At the r2SCAN level, tetragonal YCu4Ge2 (P4_2/mnm, #136) shows a real part ε1 of the complex permittivity for 633 nm light of -1.3 and an imaginary part of the dielectric function at 633 nm of 16.